GeCl2 + O channel of gas-phase GeOCl2 dissociation by PBE0-D3(BJ)//ωB97X-D3(BJ) (remark: not checked against measurements) → bond cleavage energy at 0 K 3.19 eV
Cp adsorbed on Si-terminated PtSi(011) (axes b < a < c) by optB88-vdW//rev-vdW-DF2 (remark: the same calculation in rev-vdW-DF2 missed its lab check) → ΔEf [CH4(g)/H2(g) reference] 4.82 eV
Br-substituted anatase TiO2(101), with 5.2 O/nm² of the initially bare surface replaced by 2 Br per O, 1.16 nm² supercell by RPBE//r2SCAN+rVV10 (remark: a rebuilt layer, which a real surface needn't reach) → ΔV_vac relative to the unmodified surface, referenced to the bulk-like potential in the slab interior 1.09 eV
amorphous Si2N2O substrate exposing 1.7 NH2, 3.4 OH and 3.4 NH sites per square nanometer, reaction O-H* + Si3H8 → O-SiH2(SiH3)* + SiH4, supercell area 1.18 nm², p_gas = 10 Pa by transition-state theory on ωB97M-V//r2SCAN+rVV10 (remark: r2SCAN+rVV10 missed its lab check on sticking probabilities; its edge-sharing tetrahedra may be unusually reactive; one patch of a glass that a learned potential made; the slab has a lower form; with estimated vibrations) → log10 of the first-order rate constant for reaction of the adsorbed species, in s⁻¹, at 250 °C -4.1
the reaction SiHI2* → SiHI* + I* on Si-terminated MnP-type RhSi(011) (axes b < a < c) by rev-vdW-DF2 → r(Si···I) of the scissile bond in the transition structure 2.71 Å, abs(ν_imag) at the TS, rigid slab 36 cm-1, q_ads(TS), net Bader charge 0.12 e, zero-point energy correction to the forward activation energy -0.01 eV
Ag3Pt (space group Pm-3m, cubic) by r2SCAN → lattice parameter a 4.052 Å
GaP, P self-interstitial, charge state +1 by r2SCAN → Bader charge on a single P atom at 3.3 Å from the defect centre -0.77 e, mean Bader charge on 2 P atoms at 3.6 Å from the defect centre -0.78 e, mean Bader charge on 2 Ga atoms at 3.8 Å from the defect centre 0.80 e, Bader charge on a single P atom at 4.0 Å from the defect centre -0.77 e, mean Bader charge on 2 Ga atoms at 4.0 Å from the defect centre 0.78 e, Bader charge on a single Ga atom at 4.8 Å from the defect centre 0.81 e
amorphous InGaZnO4, In atom (with a share of the trapped electrons; neighbours O at 2.09, 2.20 and 2.22 Å; nearest metal Zn at 2.91 Å; 3.87 Å from the defect) at interstitial H (charge -1; as a hydroxyl; nearest metals Zn at 2.3 Å, Ga at 2.5 Å, Zn at 2.8 Å, Ga at 2.9 Å and Ga at 3.2 Å) by HSE06 ΔSCF on r2SCAN geometries (remark: not checked against measurements; a learned potential made the glass; it may ionize in a larger cell; metals trap two of the electrons, and in HSE06 such forms are almost never as stable as charge +1; includes a lasting rearrangement of the glass; without the cell's charged background, about 0.2 eV higher per unit of positive charge) → In 3d XPS binding energy shift vs. the mean over In atoms in the defect-free film -0.89 eV
amorphous In-Ga-Zn oxide (In:Ga:Zn = 3:1:2), O atom (bonded to 3 In and 1 Zn; 3.07 Å from the defect) (the 3rd highest in shift of 3 such) at interstitial H (charge -1; as a hydroxyl; nearest metals Zn at 2.3 Å, Zn at 2.5 Å, In at 2.6 Å, In at 2.6 Å and In at 2.9 Å) by r2SCAN (remark: not checked against measurements; a learned potential made the glass; it may ionize in a larger cell; metals trap two of the electrons, and in HSE06 such forms are almost never as stable as charge +1; without the cell's charged background, about 0.2 eV higher per unit of positive charge; with the core hole its sign may differ) → initial-state oxygen 1s core-electron binding energy minus its mean value in the film without defects -0.04 eV, change in the atom's initial-state O 1s binding energy on introducing the defect 0.19 eV
the gas-phase protolysis Al(CH3)2Cl + N2H4 → Al(NH2NH)(CH3)2 + HCl by collision-limit rate theory on PW6B95-D3(BJ)//ωB97X-D3(BJ) (remark: the same calculation in ωB97M-V missed its lab check on rates; no saddle was found, and the real rate may be far lower; the pair may be trapped as a complex; a second search found a slower path, over a saddle) → log10 of an upper bound on the high-pressure-limit rate coefficient in cm³ molecule⁻¹ s⁻¹ at 100 °C -20.7, log10 of an upper bound on the high-pressure-limit rate coefficient in cm³ molecule⁻¹ s⁻¹ at 200 °C -18.4, log10 of an upper bound on the high-pressure-limit rate coefficient in cm³ molecule⁻¹ s⁻¹ at 300 °C -16.9, log10 of an upper bound on the high-pressure-limit rate coefficient in cm³ molecule⁻¹ s⁻¹ at 400 °C -15.9
Si(100)-(2×1), with one H on each dimer atom, reaction [C4H9O3P]H* + Ru(EtCp)2 → [C4H9O3P]Ru(EtCp)* + EtCpH (Ru(EtCp)2 = bis(ethylcyclopentadienyl)ruthenium) at a full inhibitor layer of butylphosphonic acid (bound by BuPO3H2 + H* → PC4H10O3* + H2; 5.1 per nm²), 1.18 nm² cell, gas at 10 Pa by transition-state theory on optB88-vdW//r2SCAN+rVV10 (remark: not checked against measurements; from a constrained structure, not a true saddle; with estimated vibrations) → log10 of the first-order rate constant for reaction of the adsorbed species, in s⁻¹, at 250 °C -52.9
the gas-phase ligand exchange CuCl + SiH(CH3)3 → CuH + SiCl(CH3)3 by CCSD(T)//ωB97X-D3(BJ) (remark: not checked against measurements) → molar reaction enthalpy ΔrH at T = 298 K 6.5 kJ/mol
interstitial K in amorphous Nb2O5, charge state +1, averaged over cells by RPA on r2SCAN's orbitals (remark: not checked against measurements; a learned potential made the glass; from 1 of 2 cells) → barrier change versus r2SCAN for 10 Å migration from the most stable site -0.08 eV
monoclinic (P21/c) ZrO2 with Ca on 3.12% of the cation sites and compensating vacancies on 1.56% of the O sites, clamped to the polar phase's (111) plane at +3% biaxial strain, in its own lowest orientation, one quasi-random Zr31CaO63 cell by r2SCAN+rVV10 → cell volume per cation 34.56 Å³, average in-plane normal stress, (σ1 + σ2)/2, tension positive 0.9 GPa
non-crystalline SiO2 with 4.1 surface OH groups per square nanometer, tetrakis(tert-butoxo)hafnium adsorbed on a full inhibitor layer of butylphosphonic acid (bound by BuPO3H2 + OH* → PC4H10O3* + H2O; 3.4 per nm²), surface cell area 1.45 nm² by transition-state theory on optB88-vdW//r2SCAN+rVV10 (remark: not checked against measurements; crowded by its periodic images; one patch of a glass that a learned potential made; the slab has a lower form; with estimated vibrations) → activation energy for molecular desorption from the Arrhenius equation at 250 °C 1.33 eV, log10 of the molecular desorption rate constant in s⁻¹ at 150 °C 5.0, log10 of the molecular desorption rate constant in s⁻¹ at 250 °C 8.0, log10 of the molecular desorption rate constant in s⁻¹ at 350 °C 10.1
GaRhY (space group Pnma, orthorhombic), at the r2SCAN equilibrium geometry, lattice constants ordered b < a < c by r2SCAN + spin-orbit coupling → ballistic-limit conductance per cross-sectional area, current crossing the (001) plane 0.221 ×10¹⁵ S/m², ballistic-limit conductance per cross-sectional area, current crossing the (100) plane 0.431 ×10¹⁵ S/m², ballistic-limit conductance per cross-sectional area, current crossing the (010) plane 0.614 ×10¹⁵ S/m², ballistic-limit conductance per cross-sectional area, current crossing the (110) plane 0.604 ×10¹⁵ S/m², ballistic-limit conductance per cross-sectional area, current crossing the (101) plane 0.359 ×10¹⁵ S/m², ballistic-limit conductance per cross-sectional area, current crossing the (011) plane 0.551 ×10¹⁵ S/m²